Simulation summary

half-Heusler ErNiSb (No. 216) (-2.25% isotropic strain within the (001) plane) was studied in RPBE (remark: doubtful), where its density of states within about 0.2 eV of the Fermi energy equals 1.848 states/eV per atom and its spin polarisation near the Fermi level equals -92.86 %. NaCl (No. 194) (starting prototype: wurtzite) was studied in r2SCAN meta-GGA (remark: doubtful: it includes the strain energy of another functional's geometry), where its relative energy (rocksalt phase = 0) equals 58.92 meV atom⁻¹. ZrMo<sub>2</sub>IrSi<sub>4</sub> (No. 6) was studied in r2SCAN meta-GGA, where its magnetic moment per atom equals 0.11 μ_B/atom. Within SevenNet-l3i5 (machine-learned potential), CdZn<sub>2</sub>O<sub>3</sub> (No. 44) is found to have a V/N of 13.8 Å^3/atom.